DFT results

- TiN (001) bonded to tetragonal zirconia-structured HfO2 (001): r²SCAN+rVV10 (remark: this method failed a lab check: a work of adhesion's change between two substrates) interfacial work of separation 0.88 J/m2, Wad (capped at 2γ_metal) 0.88 J/m2, Young–Dupré contact angle 120 deg